Calculated properties

ωB97M-V//r2SCAN+rVV10 predicts that the ligand transfer F* + B(CH3)3 → CH3* + BF(CH3)2, which hands CH3 to a top Al atom (originally bonded to 2 O and 2 F) on fluorinated alpha-Al<sub>2</sub>O<sub>3</sub>(0001), 10.2 F/nm² (surface area of 1.37 nm² per cell) (remark: r2SCAN+rVV10 missed its lab check on barriers; the starting site has a lower form) has an activation energy E<sub>a</sub>, referenced to the adsorbed state of 0.39 eV, an E<sub>TS</sub> − E<sub>separated</sub> reactants of -0.01 eV and a reverse activation energy from the adsorbed products of 0.25 eV. r2SCAN+rVV10 gives the etch step (*N)2(*NH)SiH + H2O(g) → (*N)(*NH)SiH(OH) + *NH (H2O breaking the Si-N back bond (to *N)) on β-Si3N4(0001) with 6.0 Si-H and 6.0 NH per nm² (1.50 nm² cell) (remark: this method missed its lab check on barriers) a forward barrier from the adsorbed state of 1.46 eV, an energy of the transition state with respect to the infinitely separated reactants of 1.04 eV, a reverse barrier of 0.48 eV and an overall activation barrier ΔE‡ (largest uphill difference between any state and a subsequent one) of 1.46 eV. r2SCAN+rVV10 predicts that HfO<sub>2</sub>:(Y,Ta) in the polar Pca2₁ phase, on 6.25% and 6.25% of cation sites respectively (0% biaxially strained (001) film, disorder represented by a single Hf<sub>28</sub>Y<sub>2</sub>Ta<sub>2</sub>O<sub>64</sub> SQS, concerted polarization flip along the tetragonal pathway) has a mean anion–cation relative displacement of 0.568 Å and an average dynamical charge per anion along the switching path of -1.95 e. DFT (r2SCAN) predicts that one additional C atom incorporated in an amorphous TaN matrix (single cell, most stable site, Ta neighbors at 2.10, 2.10, 2.11, 2.28, 2.34, 2.39 Å) (remark: a most stable site has a host atom moved to another place, and a lower one may have been missed; a learned potential made the glass) has a q<sub>Bader</sub>(C) of -1.92 e, an approximate V̄_C per atom of 5.1 Å³ and a displacement of the most displaced host atom (N) of 3.95 Å. r2SCAN on HSE06 geometries predicts that a defect pair of a lanthanum-on-zirconium substitution and a tungsten-on-hafnium substitution in ordered Hf<sub>0.5</sub>Zr<sub>0.5</sub>O<sub>2</sub> (Pc) (polar orthorhombic phase, Hf and Zr in alternate (001) planes, charge -1, spin 1, about C1 symmetry, nucleus: O with 1 W at 2.06 Å, 1 Hf at 2.15 Å and 1 Zr at 2.17 Å, 2.06 Å from the atom with the most spin) has a nuclear quadrupole coupling constant of ¹⁷O of 2.70 MHz and a local spin population from Voronoi analysis of 0.071 electrons. G0W0@ωB97X-D3(BJ)//ωB97X-D3(BJ) gives gaseous Ga(OEt) (name: ethoxogallium) (remark: not checked against measurements) a negative of the energy of occupied level 8 relative to vacuum, counted from the highest, degenerate levels grouped of 20.2 eV, a negative of the energy of occupied level 9 relative to vacuum, counted from the highest, degenerate levels grouped of 23.8 eV, a negative of the energy of occupied level 10 relative to vacuum, counted from the highest, degenerate levels grouped of 25.9 eV, a negative of the energy of occupied level 11 relative to vacuum, counted from the highest, degenerate levels grouped of 26.0 eV and a negative of the energy of occupied level 12 relative to vacuum, counted from the highest, degenerate levels grouped of 29.9 eV. DFT (r2SCAN) gives F on O's site next to Zr on Sc's site in cubic Sc2O3 (Ia-3) (in its lowest form at each charge) (remark: not checked against measurements) an ε(+1/0) − E<sub>v</sub> of 4.00 eV, a pressure coefficient of the (+1/0) charge transition level with respect to the valence band edge of 12 meV/GPa and a d[E<sub>C</sub> − ε(+1/0)]/dP of -4 meV/GPa. DFT (PBEsol) gives randomly placed Ag atoms on Ru sites in Ru (P63/mmc) (6.2 per 100 lattice sites) a ρ of 12.6 g/cm^3 and a volume change relative to the perfect crystal with the same number of lattice sites (uncertainty at least 0.5 percentage points) of 1.3 %. DD-r2SCAN gives a defect pair of a fluorine-on-nitrogen substitution and the hydrogen interstitial in gallium(III) nitride (GaN) (spin magnetic moments of 0 and 1 μB in charge states +3 and +2, respectively) (remark: one charge is never the lowest (negative U); the pair isn't bound at some charges) a ΔQ (+3/+2) of 3.49 amu^½ Å and a largest shift in atomic position between the relaxed +3 and +2 charge states of 0.66 Å. HSE06 on r2SCAN geometries predicts that c-BN:S (F-43m) with S_N on 3.12% of N sites, 2.7×10²¹ cm⁻³ (periodic dopants in charge state q = 0, undoped lattice parameters from r2SCAN, w/o SOC) (remark: not checked against measurements) has an electron–dopant coupling strength (RMS matrix element × cell volume, Δk = 1.74 Å⁻¹, 0.00 eV from the CB edge) of 13 eV Å³. r2SCAN on r2SCAN+rVV10 geometries gives a C atom (in C2H5Zn; bonded to 3 H and C) of the adsorbed product of the step ZnEt2 → ZnEt* + Et* on bare Ag(111) (coverage 0.87 per nm²) (remark: the product may have lower forms) a Bader effective charge of carbon in the ground state of -0.01 e. HSE06-D3(BJ)//r2SCAN+rVV10 with a CCSD(T) cluster correction predicts that the etch step (*CH2)Si(CH3)3 + HCl(g) → *CH3 + SiCl(CH3)3(g) (HCl breaking the last Si-C back bond) on single-silanol-terminated (101) surface of α-cristobalite SiO<sub>2</sub> with a hydroxyl density of 4.9 nm⁻² (simulation cell of 1.63 nm²) (remark: not checked against measurements) has an adsorption energy of the pre-reaction complex (negative if exothermic) of -0.32 eV, an energy of the separated products relative to the separated reactants of -0.77 eV, a final-state energy relative to the separated reactants (products still adsorbed) of -1.42 eV and an E<sub>des</sub> of the gaseous product of 0.65 eV. TASK gives Si on C's site near the interface of Al2O3 on 4H-SiC(0001) (5.8 Å into the 4H-SiC from interface 2, the C face, (000-1), of 4H-SiC against Al2O3, at a site bonded to 4 Si) (remark: one site in one model; shallow levels aren't counted) a q(E<sub>F</sub> = E<sub>VBM</sub>), 4H-SiC of 1 e and an equilibrium charge state at E<sub>F</sub> = E<sub>C</sub> in 4H-SiC of 0.00 e. RPBE on r2SCAN geometries gives an iridium-on-nitrogen substitution in Ta<sub>5</sub>N<sub>6</sub> (P6<sub>3</sub>/mcm) (remark: not checked against measurements) a solution energy of Ir relative to bulk Ir and N<sub>2</sub> of 3.94 eV. RPBE//rev-vdW-DF2 gives *CHC(CH)N → *CHCCH + *N on the Co/Si-terminated CoSi<sub>2</sub>(110) facet (remark: not checked against measurements) a reaction energy with each species adsorbed separately of 1.28 eV. r2SCAN+rVV10 predicts that the reaction Si-O + H2 → Si-H + H-O of one molecule with one Si-O bond in amorphous MgSiO3 (at one 1.68 Å bond picked as typical, with the attacked Si bonded to 4 O, and the leaving O to 2 Si and 1 Mg at angles of 90° and 154° to the bond) (remark: a learned potential made the glass; other bonds change too) has a change in zero-point energy on reaction (from the free molecule and the empty glass) of 0.28 eV. DFT (r2SCAN) gives a platinum-on-zinc substitution in ordered Mg<sub>0.125</sub>Zn<sub>0.875</sub>Se (F-43m) (ordered compound, not a random alloy, Wyckoff site 4b, 4 × Se at d<sub>avg</sub> = 2.47 Å) a Bader charge on Pt for defect charge state q = 0 of 0.10 e, a Bader charge on Pt for defect charge state q = -1 of -0.07 e and a Bader charge on Pt for defect charge state q = -2 of -0.35 e. r2SCAN+rVV10//rev-vdW-DF2 predicts that the adsorbate cyclo[CH(CH<sub>2</sub>CH<sub>3</sub>)CH<sub>2</sub>CH<sub>2</sub>CH<sub>2</sub>CH<sub>2</sub>] on a RuAl(110) slab with Al and Ru both in the terminating layer (remark: the same calculation in rev-vdW-DF2 missed its lab check on binding energies; the slab's lower magnetic state isn't used) has an adsorption free energy in the harmonic approximation at 200 °C and 10 Pa of 0.13 eV, an adsorption free energy in the harmonic approximation at 300 °C and 10 Pa of 0.41 eV and an adsorption free energy in the harmonic approximation at 400 °C and 10 Pa of 0.67 eV. DFT (r2SCAN) gives an H interstitial near the Al<sub>2</sub>SiO<sub>5</sub>/GaN(0001) interface (in GaN, 3.9 Å from the Ga-face GaN(0001)/Al<sub>2</sub>SiO<sub>5</sub> interface (no. 1), bonded to 1 N for q = +1 and 3 Ga for q = -1) (remark: one site in one model; shallow levels aren't counted; its depth differs with its charge) a lowest-energy charge state with the Fermi level at the GaN valence band edge of 1 e and a lowest-energy charge state with the Fermi level at the GaN CBM of -1 e. ωB97M-V/SMD//B3LYP-D4 with no outer waters predicts that TeO(HO<sub>2</sub>)(OH)<sub>2</sub>⁻ (aq) (seesaw, singlet, ligand bound by 1 O, protonated at O; ligand, in any protonation state: peroxide) has a partial charge on Te from IAO population analysis of 2.00 e, a HO<sub>2</sub> ligand group charge from intrinsic atomic orbital analysis of -0.76 e, an oxo oxygen partial charge from intrinsic atomic orbital analysis of -1.11 e, a ⟨q<sub>IAO</sub>⟩ of the OH ligands of -0.56 e and a charge of the most positive hydrogen atom in the intrinsic atomic orbital basis of 0.399 e. LAK on r2SCAN geometries predicts that an In atom (bonded to 6 O at 2.13 to 2.36 Å) in amorphous ternary oxide containing indium and zinc in a mole ratio of 1 to 3 (pristine structure from quench run 7) (remark: such values missed their lab check, which had only other elements; a learned potential made the glass) has a quadrupole coupling constant C_Q of ¹¹⁵In of -103 MHz. optB88-vdW//rev-vdW-DF2 predicts that MoBr<sub>4</sub>/CH<sub>3</sub>-covered tetragonal MoSi<sub>2</sub>(112) (Si-terminated, 6.5 CH<sub>3</sub>/nm²) (in-plane cell area 1.24 nm²) (remark: the same calculation in rev-vdW-DF2 missed its lab check on clean surfaces; the surface itself rearranges; the layer rearranges into a higher form than its reference, and a lower one may exist; an adsorbed state may be short-lived; the layer has a lower arrangement that the search missed; may include a further rebuilding of the surface) has an energy of adsorption (negative = exothermic) of -0.35 eV. DFT (r2SCAN) gives cleavage on the (001) plane of Ni2Si (Pnma) (Co2Si-type structure, axes b < a < c, cut between atomic planes 0.63 Å apart, with Ni outermost on both sides) a traction at a rigid opening displacement of 0.15 Å of 18.6 GPa, a traction at a rigid opening displacement of 0.3 Å of 27.8 GPa, a traction at a rigid opening displacement of 0.45 Å of 30.9 GPa, a traction at a rigid opening displacement of 0.5 Å of 31.1 GPa, a traction at a rigid opening displacement of 0.6 Å of 30.6 GPa and a traction at a rigid opening displacement of 0.8 Å of 28.7 GPa. r2SCAN+rVV10 gives a loss peak (mostly the O-H stretch of OH bonded to Ga and In) in the infrared difference spectrum (after less before, reacting groups only, field normal to the surface, 20 cm-1 line width) of the step O-H* + Si(OEt)4 → O-Si(OEt)3* + EtOH on amorphous InGaZnO<sub>4</sub> with 6.9 OH/nm² (in-plane cell area of 1.2 nm²) (remark: not checked against measurements; one small patch, and a learned potential made the glass; the product may have lower forms) a per-cell reduction in infrared intensity I<sub>IR</sub>, from peak height as a single-line equivalent of 13 km/mol.